| Formula | Symmetry | System | Method | Average volume per atom [Å3/atom] |
|---|---|---|---|---|
| Cd5SeTe4 | I-4 | +4.5% strain applied along the [110] axis | DFT-LDA | 32.5 |